DFT results

compound	system	functional	remark	Si-Sb distance at the transition state (a bond that the reaction forms) [Å]	H-Si distance at the transition state (a bond that the reaction forms) [Å]	Si-H distance at the transition state (a bond that the reaction breaks) [Å]	lower bound on the transition state's imaginary frequency [cm-1]
clean Si(001)-2×1	reaction Si2H6(g) → Si2H5* + H* (dissociative adsorption; Si2H5 goes to the Sb atom and H to the Si atom) at the two atoms of one dimer (bare Si and bare Sb), 2.36 nm² cell	r2SCAN+rVV10	the saddle covers only part of the step	3.97	1.96	1.61	227